First-principles data

crystal & symmetry & case & theory & remark & result \\
\hline
CoSi2 & Fm-3m & free-standing 1.84 nm thick (111) film, 18 atomic layers, both faces Si-terminated and cut 0.77 Å above the next Co layer, with 8.2 O atoms/nm² adsorbed in an ordered layer on the top face & DFT-r2SCAN & - & O height above the topmost atom of the film 1.01 angstrom; shortest O(ads)–Si interatomic distance 1.60 angstrom \\
polar orthorhombic ZrO2 (space group 29) with cation-site Al at 6.25% and compensating O vacancies on 1.56% of the O sublattice & - & ε_xx = ε_yy = -3% referred to the polar phase's (001) plane, this phase's own lowest-energy orientation, one SQS realization, Zr30Al2O63 & HSE06 on r2SCAN+rVV10 geometries & not checked against measurements & computed energy band gap (counting any defect levels) 5.14 eV \\